Simulation summary

Crystal; Symmetry; Case; Method; Remark; Result
Zr4Ag; I4/mmm; -; HSE06; -; density of states within about 0.4 eV of the Fermi level 0.802 states/eV per atom
Sc7TaPt2Pd4Zn2; Cm, #8; close pair; r2SCAN+D3(BJ); -; density of states within about 0.4 eV of the Fermi level 0.696 states/eV per atom
LaNiAgSi2; P4/nmm, #129; -; HISS; -; density of states within about 0.4 eV of the Fermi level 0.264 states/eV per atom
Ca3Pt4Zn7; P-1, #2; -; HISS; -; density of states within about 0.4 eV of the Fermi level 0.308 states/eV per atom
Ag8Sn; I4/mmm, #139; -; MS-B86bl; doubtful; density of states within about 0.4 eV of the Fermi level 0.263 states/eV per atom
NiAs-type aluminium phosphide; -; Mg replacing Al, 1 in 18; PBEsol; -; density of states within about 0.4 eV of the Fermi level 0.264 states/eV per atom
HfZr4TiN6; P3m1, #156; -; PBEsol; -; density of states within about 0.4 eV of the Fermi level 0.337 states/eV per atom
ZrCo2BSi; I4mm, #107; Pd replacing Co, 1 in 10; HSE06; -; density of states within about 0.4 eV of the Fermi level 0.288 states/eV per atom
Fe5GaP; P4/mmm, #123; Ni replacing Fe (12-fold site), 1 in 20; HSE06; -; "density of states within about 0.4 eV of the Fermi level 0.339 states/eV per atom; spin polarisation near the Fermi level -15.97 %; net spin moment of the cell 56.58 μB; largest spin moment on one atom 3.119 μB"
Ti5Ru8Al3; P2/m; -; PBEsol; -; density of states within about 0.4 eV of the Fermi level 0.461 states/eV per atom
Mo8Cr; I4/mmm, #139; -; r2SCAN; -; density of states within about 0.4 eV of the Fermi level 0.630 states/eV per atom
Ti5Hf2C2N5; P-1, #2; -; PBEsol; -; density of states within about 0.4 eV of the Fermi level 0.324 states/eV per atom
W2MoN3; P1, #1; -; r2SCAN+SOC; -; density of states within about 0.4 eV of the Fermi level 0.536 states/eV per atom
W2Ir3Co3; P-6m2, #187; Rh replacing Ir, 16.7% Rh; OFR2; -; "density of states within about 0.4 eV of the Fermi level 0.661 states/eV per atom; spin polarisation near the Fermi level 4.03 %; net spin moment of the cell 3.871 μB; largest spin moment on one atom 0.781 μB"
Mo4GaS8; F-43m, #216; W replacing Mo, 6.25% W; r2SCAN; doubtful: the cells may differ in a second way, such as a distortion that only some of them made, so their differences needn't come from the stated change; "density of states within about 0.4 eV of the Fermi level 0.329 states/eV per atom; spin polarisation near the Fermi level -18.73 %"
Sc4BiTeS2; Pmmm, #47; -; OFR2; -; density of states within about 0.4 eV of the Fermi level 0.637 states/eV per atom